1. a-SiO2 (free OH areal density 1.4 nm⁻²), one impact of a neutral 25 eV Kr atom, 0 K slab, normal-incidence trajectory whose line lies 0.34 Å from O 0.6 Å under the top and 1.46 Å from Si 1.2 Å under the top, taken at the projectile's force maximum: PBEsol on r2SCAN geometries (remark: not checked against measurements; one trajectory, not a mean; a learned potential made the glass) potential energy U, with U = 0 for the slab at rest and the projectile infinitely far away 5.63 eV